First-principles data

r²SCAN predicts that an O atom (bonded to 1 In, 2 Ga and 1 Zn; 2.59 Å from the defect) at interstitial H (charge +1; as a hydroxyl; nearest metals Zn at 2.3 Å, Zn at 2.4 Å, Ga at 2.4 Å, Ga at 2.5 Å and In at 3.0 Å) in amorphous phase of In-Ga-Zn-O with 2:3:1 cation stoichiometry (remark: such values missed their lab check; a learned potential made the glass) has a ¹⁷O quadrupole coupling constant (C_Q) of 1.84 MHz and an asymmetry ηQ of the quadrupole coupling tensor of 0.49.
r2SCAN with semicore states predicts that an O atom (bonded to 2 Ga and 2 Zn at 1.88 to 2.11 Å) in a-Ga-Zn-O (cation ratio Ga:Zn = 1:1) (undefected host, quenched structure no. 4) (remark: such values missed their lab check; a learned potential made the glass) has a ¹⁷O quadrupole coupling constant (C_Q) of 2.76 MHz.
HSE06 on r2SCAN geometries gives an O atom (bonded to 1 In and 2 Ga; 2.79 Å from the defect) at interstitial H (charge -1; as a hydroxyl; nearest metals Ga at 2.4 Å, In at 2.6 Å, Ga at 2.6 Å, Ga at 2.9 Å and In at 3.2 Å) in a-In-Ga-O (cation ratio In:Ga = 1:5) (remark: such values missed their lab check; a learned potential made the glass; metals trap two of the electrons, and in HSE06 such forms are almost never as stable as charge +1; includes a lasting rearrangement of the glass) a ¹⁷O quadrupole coupling constant (C_Q) of 5.55 MHz.
HSE06 on r2SCAN geometries predicts that an O atom (bonded to 1 Ga and 2 Zn; 2.83 Å from the defect) at an O vacancy with one H 2.2 Å away (charge -1; as H on metal; the missing O was bonded to 2 Ga and 1 Zn; the metals nearest to the vacant site are Ga at 1.2 Å, Zn at 1.9 Å, Ga at 2.4 Å, Ga at 2.7 Å and Zn at 3.1 Å) in a-Ga-Zn-O (cation ratio Ga:Zn = 2:1) (remark: such values missed their lab check; a learned potential made the glass; metals trap two of the electrons) has a ¹⁷O quadrupole coupling constant (C_Q) of 5.68 MHz.
LAK on r2SCAN geometries predicts that an O atom (bonded to 1 In, 1 Ga and 2 Zn; to 1 In, 1 Ga and 1 Zn without the defect; 2.65 Å from the defect) at an O vacancy with one H 2.2 Å away (charge -1; as H on metal; the missing O was bonded to 1 In and 2 Ga; the metals nearest to the vacant site are Ga at 1.0 Å, Ga at 1.8 Å, In at 2.7 Å, In at 3.0 Å and Zn at 3.4 Å) in amorphous In-Ga-Zn oxide (In:Ga:Zn = 2:1:1) (remark: such values missed their lab check; a learned potential made the glass; metals trap two of the electrons, and in HSE06 such forms are almost never as stable as charge +1) has a ¹⁷O quadrupole coupling constant (C_Q) of 2.57 MHz.
r2SCAN with semicore states gives an O atom (bonded to 4 In at 2.17 to 2.43 Å) in a-In-Zn-O (cation ratio In:Zn = 5:1) (undefected host, quenched structure no. 6) (remark: such values missed their lab check; a learned potential made the glass) a ¹⁷O quadrupole coupling constant (C_Q) of 2.79 MHz.
LAK on r2SCAN geometries predicts that an O atom (bonded to 2 In and 2 Zn at 2.00 to 2.22 Å) in amorphous In-Zn oxide (In:Zn = 2:1) (defect-free, quenched sample 4) (remark: such values missed their lab check; a learned potential made the glass) has a ¹⁷O quadrupole coupling constant (C_Q) of 1.75 MHz.
r²SCAN gives an O atom (bonded to 4 In; 3.97 Å from the defect) at interstitial H (charge -1; as H on metal; nearest metals In at 1.8 Å, Zn at 2.2 Å, In at 2.8 Å, In at 3.2 Å and In at 3.2 Å) in amorphous phase of In-Ga-Zn-O with 10:1:1 cation stoichiometry (remark: such values missed their lab check; a learned potential made the glass; usually not the lowest form at this charge; includes a lasting rearrangement of the glass) a ¹⁷O quadrupole coupling constant (C_Q) of -2.23 MHz and an asymmetry ηQ of the quadrupole coupling tensor of 0.57.
LAK on r2SCAN geometries predicts that an O atom (neighbours Zn at 1.80 Å (which has 3 O), Ga at 1.91 Å (4 O), Zn at 2.08 Å (4 O); 2.21 Å from the defect) at an O vacancy (charge +2; the missing O was bonded to 1 Ga and 3 Zn; nearest metals Ga at 2.0 Å, Zn at 2.1 Å, Zn at 2.6 Å, Zn at 2.7 Å and Ga at 3.2 Å) in amorphous Ga-Zn oxide (Ga:Zn = 1:5) (remark: such values missed their lab check; a learned potential made the glass) has a ¹⁷O quadrupole coupling constant (C_Q) of 4.43 MHz and an asymmetry ηQ of the quadrupole coupling tensor of 0.65.
r²SCAN predicts that an O atom (bonded to 3 Ga; 3.81 Å from the defect) at an O vacancy (charge 0; the missing O was bonded to 3 Ga; nearest metals Ga at 1.5 Å, Ga at 1.7 Å, Ga at 2.9 Å, Ga at 3.0 Å and Zn at 3.5 Å) in a-Ga-Zn-O (cation ratio Ga:Zn = 5:1) (remark: such values missed their lab check; a learned potential made the glass) has a ¹⁷O quadrupole coupling constant (C_Q) of 5.23 MHz and an asymmetry ηQ of the quadrupole coupling tensor of 0.32.
r²SCAN predicts that an O atom (bonded to 4 In; 2.64 Å from the defect) at an O vacancy holding one H (charge +1; as H on metal; the missing O was bonded to 4 In; nearest metals In at 2.1 Å, In at 2.3 Å, In at 2.3 Å, In at 2.5 Å and In at 3.1 Å) in amorphous In-Ga-Zn oxide (In:Ga:Zn = 3:1:1) (remark: such values missed their lab check; a learned potential made the glass) has a ¹⁷O quadrupole coupling constant (C_Q) of 2.71 MHz and an asymmetry ηQ of the quadrupole coupling tensor of 0.74.
HSE06 on r2SCAN geometries predicts that an O atom (bonded to 1 In and 2 Ga; 2.97 Å from the defect) at an O vacancy holding one H (charge +1; as H on metal; the missing O was bonded to 1 In and 2 Ga; nearest metals Ga at 1.6 Å, In at 2.1 Å, Ga at 2.1 Å, In at 3.5 Å and Ga at 3.7 Å) in amorphous In-Ga oxide (In:Ga = 1:1) (remark: such values missed their lab check; a learned potential made the glass) has a ¹⁷O quadrupole coupling constant (C_Q) of 5.76 MHz.